DFT results

We ran HSE06+D3(BJ)//r2SCAN+rVV10 on a 6-atom Pd cluster on β-Si3N4(10-10) with 4.5 NH2 and 4.5 NH per nm² (lowest-energy structure found, unreacted with the surface) (remark: the same calculation in r2SCAN+rVV10 missed its lab check; may include a change of the surface itself; an atom lies within the surface) and found that its binding energy per atom relative to isolated adatoms (positive = bound) is 0.69 eV.
We ran DFT (PBEsol) on a 2-atom Zn cluster on 4H-SiC(0001), with one H on each top Si atom (lowest form found, unreacted with the surface) (remark: the same calculation in r2SCAN+rVV10 missed its lab check) and found that its binding energy per atom relative to isolated adatoms (positive = bound) is 0.09 eV, its E_(N−1) + E_1 − E_N (adsorbed clusters and isolated adatom) is 0.17 eV, its per-atom energy with the bulk metal as zero is 1.45 eV and its E_b/n relative to isolated gas-phase atoms (positive = bound) is 0.13 eV.
When Mn4 cluster on Ti(0001) (lowest-energy structure found, unreacted with the surface) is calculated with DFT (PBEsol) (remark: the same calculation in r2SCAN+rVV10 missed its lab check; includes a change of the slab's own moment; rests on an intact structure that is metastable against reacting with the surface; the program warned about an electronic state; the slab's magnetism may be an artefact; its magnetic state differs between methods), the binding energy per atom relative to isolated adatoms (positive = bound) is 0.26 eV, the E_(N−1) + E_1 − E_N (adsorbed clusters and isolated adatom) is 0.23 eV, the E_b/n relative to isolated gas-phase atoms (positive = bound) is 3.95 eV and the reaction energy for dissociation into adsorbed fragments of 2 and 2 atoms is 0.61 eV.
We ran r2SCAN+rVV10 on Nb_4 cluster on TiN(111) with O at 100% of the next-layer N sites (lowest-energy structure found, unreacted with the surface) (remark: this method missed its lab check; rests on an intact structure that is metastable against reacting with the surface; an idealized termination) and found that its binding energy per atom relative to isolated adatoms (positive = bound) is -0.08 eV, its E_(N−1) + E_1 − E_N (adsorbed clusters and isolated adatom) is 0.20 eV, its per-atom energy with the bulk metal as zero is 1.89 eV and its E_b/n relative to isolated gas-phase atoms (positive = bound) is 4.87 eV.
When Sb_4 cluster on the clean RuO2(110) surface (lowest-energy structure found, unreacted with the surface) is calculated with RPBE (remark: the same calculation in r2SCAN+rVV10 missed its lab check; the program warned about an electronic state; the slab's magnetism may be an artefact), the binding energy per atom relative to isolated adatoms (positive = bound) is 0.50 eV, the E_(N−1) + E_1 − E_N (adsorbed clusters and isolated adatom) is 0.69 eV, the E_b/n relative to isolated gas-phase atoms (positive = bound) is 2.54 eV and the reaction energy for dissociation into adsorbed fragments of 2 and 2 atoms is 0.05 eV.
When a 4-atom tin cluster adsorbed on θ-TaN(0001) whose next N sites are all filled by NH (lowest-energy structure found, unreacted with the surface) is calculated with RPBE (remark: the same calculation in r2SCAN+rVV10 missed its lab check; a lower flat form between the capping groups may have been missed; an idealized termination), the binding energy per atom relative to isolated adatoms (positive = bound) is 0.29 eV, the E_(N−1) + E_1 − E_N (adsorbed clusters and isolated adatom) is 2.10 eV, the E_b/n relative to isolated gas-phase atoms (positive = bound) is 2.11 eV and the reaction energy for dissociation into adsorbed fragments of 2 and 2 atoms is 2.87 eV.
When the Sb_5 cluster on Ru(0001) with a 1/4 ML (2×2) O overlayer in hcp hollow sites (lowest-energy structure found, unreacted with the surface) is calculated with RPBE (remark: the same calculation in r2SCAN+rVV10 missed its lab check), the binding energy per atom relative to isolated adatoms (positive = bound) is -0.32 eV, the E_(N−1) + E_1 − E_N (adsorbed clusters and isolated adatom) is -0.55 eV and the E_b/n relative to isolated gas-phase atoms (positive = bound) is 3.01 eV.
We ran r2SCAN+rVV10 on a cluster of 4 Cu atoms on adsorbate-free Si(100) in the p(2×2) buckled-dimer reconstruction (lowest-energy structure found, unreacted with the surface) (remark: this method missed its lab check; may include a change of the surface itself; an atom lies within the surface; includes the cost of raising sunken adatoms to the surface; the intact adatom is only metastable) and found that its binding energy per atom relative to isolated adatoms (positive = bound) is 0.16 eV and its E_(N−1) + E_1 − E_N (adsorbed clusters and isolated adatom) is 0.37 eV.
We ran r2SCAN+rVV10 on a supported Sn_3 cluster on 1L HfS2 (1T polytype) (lowest-energy structure found, unreacted with the surface) (remark: this method missed its lab check) and found that its binding energy per atom relative to isolated adatoms (positive = bound) is 0.34 eV, its E_(N−1) + E_1 − E_N (adsorbed clusters and isolated adatom) is 0.83 eV and its E_b/n relative to isolated gas-phase atoms (positive = bound) is 2.32 eV.
We ran r2SCAN+rVV10 on W_2 cluster on the clean IrO2(110) surface (lowest-energy structure found, unreacted with the surface) (remark: this method missed its lab check; may include a change of the surface itself; rests on an intact structure that is metastable against reacting with the surface; the thin slab distorts) and found that its binding energy per atom relative to isolated adatoms (positive = bound) is 0.44 eV and its E_(N−1) + E_1 − E_N (adsorbed clusters and isolated adatom) is 0.88 eV.
We ran r2SCAN+rVV10 on Ir_2 cluster on hydroxylated α-Al2O3(0001) with 15.3 bridging OH groups per nm² (lowest-energy structure found, unreacted with the surface) (remark: this method missed its lab check; the intact adatom is only metastable) and found that its binding energy per atom relative to isolated adatoms (positive = bound) is 1.64 eV and its E_(N−1) + E_1 − E_N (adsorbed clusters and isolated adatom) is 3.28 eV.
We ran DFT (PBEsol) on a 3-atom Mn cluster on a free monolayer of MoS2, with one top S in 16 missing (lowest form found, unreacted with the surface) (remark: the same calculation in r2SCAN+rVV10 missed its lab check; each separated part has a vacancy of its own; rests on an intact structure that is metastable against reacting with the surface; the flat form isn't level) and found that its binding energy per atom relative to isolated adatoms (positive = bound) is -0.83 eV and its E_(N−1) + E_1 − E_N (adsorbed clusters and isolated adatom) is -0.68 eV.
We ran r2SCAN+rVV10 on Fe_4 cluster on the clean GaN(10-10) surface (lowest-energy structure found, unreacted with the surface) (remark: this method missed its lab check; the intact adatom is only metastable; rests on an intact structure that is metastable against reacting with the surface; the flat form isn't level) and found that its binding energy per atom relative to isolated adatoms (positive = bound) is 0.58 eV and its E_(N−1) + E_1 − E_N (adsorbed clusters and isolated adatom) is 1.02 eV.
When a supported Sn_2 cluster on 1L PtSe2 (1T polytype) (lowest-energy structure found, unreacted with the surface) is calculated with HSE06+D3(BJ)//r2SCAN+rVV10 (remark: the same calculation in r2SCAN+rVV10 missed its lab check; the program warned about an electronic state), the binding energy per atom relative to isolated adatoms (positive = bound) is 0.62 eV, the E_(N−1) + E_1 − E_N (adsorbed clusters and isolated adatom) is 1.24 eV and the E_b/n relative to isolated gas-phase atoms (positive = bound) is 2.29 eV.
When a 3-atom Al cluster on bare Ge(100), with buckled dimers (p(2×2)) (lowest form found, unreacted with the surface) is calculated with rev-vdW-DF2 (remark: the same calculation in r2SCAN+rVV10 missed its lab check; may include a change of the surface itself; the intact adatom is only metastable), the binding energy per atom relative to isolated adatoms (positive = bound) is 0.54 eV and the E_(N−1) + E_1 − E_N (adsorbed clusters and isolated adatom) is 0.36 eV.
When Al_2 cluster on the clean TaC(100) surface (lowest-energy structure found, unreacted with the surface) is calculated with r2SCAN+rVV10 (remark: this method missed its lab check), the binding energy per atom relative to isolated adatoms (positive = bound) is 0.26 eV, the E_(N−1) + E_1 − E_N (adsorbed clusters and isolated adatom) is 0.53 eV, the per-atom energy with the bulk metal as zero is 0.12 eV and the E_b/n relative to isolated gas-phase atoms (positive = bound) is 3.62 eV.
We ran r2SCAN+rVV10 on a 3-atom W cluster on bare hexagonal La2O3(0001) (lowest-energy structure found, unreacted with the surface) (remark: this method missed its lab check) and found that its binding energy per atom relative to isolated adatoms (positive = bound) is 2.39 eV, its E_(N−1) + E_1 − E_N (adsorbed clusters and isolated adatom) is 4.07 eV, its per-atom energy with the bulk metal as zero is 3.79 eV and its E_b/n relative to isolated gas-phase atoms (positive = bound) is 4.56 eV.
We ran r2SCAN+rVV10 on In_2 on clean C54 TiSi2(001) (lowest-energy structure found, unreacted with the surface) (remark: this method missed its lab check; rests on an intact structure that is metastable against reacting with the surface; the thin slab distorts; the surface is metastable, as it has a lower form) and found that its binding energy per atom relative to isolated adatoms (positive = bound) is 0.25 eV, its E_(N−1) + E_1 − E_N (adsorbed clusters and isolated adatom) is 0.49 eV and its E_b/n relative to isolated gas-phase atoms (positive = bound) is 2.81 eV.
When Nb_4 cluster on the clean MgO(100) surface (lowest-energy structure found, unreacted with the surface) is calculated with HSE06+D3(BJ)//r2SCAN+rVV10 (remark: the same calculation in r2SCAN+rVV10 missed its lab check), the binding energy per atom relative to isolated adatoms (positive = bound) is 2.38 eV, the E_b/n relative to isolated gas-phase atoms (positive = bound) is 4.20 eV and the reaction energy for dissociation into adsorbed fragments of 2 and 2 atoms is 3.47 eV.
When Re_3 on clean monoclinic HfO2(-111) (lowest-energy structure found, unreacted with the surface) is calculated with rev-vdW-DF2 (remark: the same calculation in r2SCAN+rVV10 missed its lab check; rests on an intact structure that is metastable against reacting with the surface; the flat form isn't level), the binding energy per atom relative to isolated adatoms (positive = bound) is 2.41 eV, the E_(N−1) + E_1 − E_N (adsorbed clusters and isolated adatom) is 4.01 eV, the per-atom energy with the bulk metal as zero is 3.48 eV and the E_b/n relative to isolated gas-phase atoms (positive = bound) is 4.60 eV.
We ran r2SCAN+rVV10 on Sn3 cluster on Pt(111) (lowest-energy structure found, unreacted with the surface) (remark: this method missed its lab check; the program warned about an electronic state) and found that its binding energy per atom relative to isolated adatoms (positive = bound) is -0.19 eV, its E_(N−1) + E_1 − E_N (adsorbed clusters and isolated adatom) is -0.33 eV and its E_b/n relative to isolated gas-phase atoms (positive = bound) is 5.25 eV.
We ran r2SCAN+rVV10 on an adsorbed tin cluster of 3 atoms on single-layer WS2 (lowest-energy structure found, unreacted with the surface) (remark: this method missed its lab check) and found that its binding energy per atom relative to isolated adatoms (positive = bound) is 1.18 eV, its E_(N−1) + E_1 − E_N (adsorbed clusters and isolated adatom) is 1.92 eV and its E_b/n relative to isolated gas-phase atoms (positive = bound) is 2.20 eV.
When Mo_6 on clean monoclinic WO3(001) (lowest-energy structure found, unreacted with the surface) is calculated with DFT (PBEsol) (remark: the same calculation in r2SCAN+rVV10 missed its lab check; an atom lies within the surface; includes the cost of raising sunken adatoms to the surface; rests on an intact structure that is metastable against reacting with the surface), the binding energy per atom relative to isolated adatoms (positive = bound) is -0.43 eV and the E_(N−1) + E_1 − E_N (adsorbed clusters and isolated adatom) is -0.26 eV.
We ran RPBE on Pd_3 cluster on the clean RuAl(110) surface (lowest-energy structure found, unreacted with the surface) (remark: the same calculation in r2SCAN+rVV10 missed its lab check) and found that its binding energy per atom relative to isolated adatoms (positive = bound) is 0.02 eV, its E_(N−1) + E_1 − E_N (adsorbed clusters and isolated adatom) is 0.07 eV and its E_b/n relative to isolated gas-phase atoms (positive = bound) is 3.28 eV.
We ran RPBE on a cluster of 2 In atoms on W(110) precovered with 0.5 ML of O at threefold sites in a (2×1) pattern (lowest-energy structure found, unreacted with the surface) (remark: the same calculation in r2SCAN+rVV10 missed its lab check) and found that its binding energy per atom relative to isolated adatoms (positive = bound) is 0.01 eV, its E_(N−1) + E_1 − E_N (adsorbed clusters and isolated adatom) is 0.01 eV and its E_b/n relative to isolated gas-phase atoms (positive = bound) is 2.08 eV.
We ran r2SCAN+rVV10 on a 2-atom Re cluster on bare NiSi(010), in the setting Pnma, whose b is the shortest axis (lowest form found, including any reaction with the surface) (remark: this method missed its lab check; may include a change of the surface itself; it reacts with the surface, and a lower structure may well be missing; the thin slab distorts; the surface is metastable, as it has a lower form) and found that its binding energy per atom relative to isolated adatoms (positive = bound) is 0.19 eV, its per-atom energy with the bulk metal as zero is 0.76 eV and its E_b/n relative to isolated gas-phase atoms (positive = bound) is 7.20 eV.
We ran r2SCAN+rVV10 on a 6-atom Re cluster on bare WC(0001), ending in W (lowest form found, unreacted with the surface) (remark: this method missed its lab check) and found that its binding energy per atom relative to isolated adatoms (positive = bound) is 0.60 eV, its E_(N−1) + E_1 − E_N (adsorbed clusters and isolated adatom) is 1.36 eV, its per-atom energy with the bulk metal as zero is 1.09 eV, its E_b/n relative to isolated gas-phase atoms (positive = bound) is 6.87 eV, its reaction energy for dissociation into adsorbed fragments of 4 and 2 atoms is 2.08 eV and its reaction energy for dissociation into adsorbed fragments of 3 and 3 atoms is 2.35 eV.
When Sn6 cluster on Ir(111) (lowest-energy structure found, unreacted with the surface) is calculated with r2SCAN+rVV10 (remark: this method missed its lab check; a larger cell may hold a lower, longer shape), the binding energy per atom relative to isolated adatoms (positive = bound) is 0.03 eV, the E_(N−1) + E_1 − E_N (adsorbed clusters and isolated adatom) is -0.02 eV, the E_b/n relative to isolated gas-phase atoms (positive = bound) is 4.98 eV, the reaction energy for dissociation into adsorbed fragments of 4 and 2 atoms is -0.08 eV and the reaction energy for dissociation into adsorbed fragments of 3 and 3 atoms is -0.15 eV.
We ran RPBE on Nb_4 on clean tetragonal W2N(001) (β-Mo2N structure) (lowest-energy structure found, unreacted with the surface) (remark: the same calculation in r2SCAN+rVV10 missed its lab check; rests on an intact structure that is metastable against reacting with the surface; the surface is metastable, as it has a lower form) and found that its binding energy per atom relative to isolated adatoms (positive = bound) is 0.72 eV, its E_(N−1) + E_1 − E_N (adsorbed clusters and isolated adatom) is 1.59 eV, its per-atom energy with the bulk metal as zero is 0.63 eV, its E_b/n relative to isolated gas-phase atoms (positive = bound) is 5.76 eV and its reaction energy for dissociation into adsorbed fragments of 2 and 2 atoms is 1.84 eV.
When Nb_3 cluster on the clean NiAl(110) surface (lowest-energy structure found, unreacted with the surface) is calculated with r2SCAN+rVV10 (remark: this method missed its lab check), the binding energy per atom relative to isolated adatoms (positive = bound) is 0.92 eV, the E_(N−1) + E_1 − E_N (adsorbed clusters and isolated adatom) is 1.59 eV, the per-atom energy with the bulk metal as zero is 1.54 eV and the E_b/n relative to isolated gas-phase atoms (positive = bound) is 5.22 eV.
We ran rev-vdW-DF2 on a supported Sn_5 cluster on 1L SnS2 (1T polytype) (lowest-energy structure found, unreacted with the surface) (remark: the same calculation in r2SCAN+rVV10 missed its lab check) and found that its binding energy per atom relative to isolated adatoms (positive = bound) is 0.03 eV, its E_(N−1) + E_1 − E_N (adsorbed clusters and isolated adatom) is -0.04 eV and its reaction energy for dissociation into adsorbed fragments of 3 and 2 atoms is 0.41 eV.
We ran DFT (PBEsol) on Rh_4 on clean monoclinic ZrO2(-111) (lowest-energy structure found, unreacted with the surface) (remark: the same calculation in r2SCAN+rVV10 missed its lab check; rests on an intact structure that is metastable against reacting with the surface) and found that its binding energy per atom relative to isolated adatoms (positive = bound) is 1.21 eV and its E_(N−1) + E_1 − E_N (adsorbed clusters and isolated adatom) is 2.25 eV.